DFT results

compound & symmetry & functional & bulk modulus K [GPa] \\
\hline
ZnBe(SeO4)2 & P-4 & r2SCAN & 25 \\